formula, space group, method, remark, result
ZrNbN2, "P-6m2, No. 187", PET-OMat-S (machine-learned potential), -, volume 13.5 Å³/atom
MnFe2Co, "P3m1, No. 156", r2SCAN, doubtful: it includes the strain energy of another functional's geometry, energy of formation 0.54 eV/atom